Calculated properties

cubic Nb in #229, Ga_Nb at the 71° mixed 1/2⟨111⟩ dislocation, Burgers vector b = 1/2⟨111⟩, ξ = ⟨111⟩, glide on (110), linear defect density of 1 per 8.5 Å by PBEsol → shortest bond length of Ga at the dislocation core 2.59 angstrom, Löwdin charge on Ga at the dislocation core -0.77 e, core-centre distance of the minimum-energy site 1.5 angstrom, excess Voronoi cell volume at its preferred segregation site in the solute-free core -4.1 %
additional gallium atom in the amorphous Ta₃N₅ matrix, charge state q = +3, lowest-energy site per supercell, averaged over supercells by r2SCAN (remark: this method missed its lab check; a learned potential made the glass) → d_NN of Ga 1.94 angstrom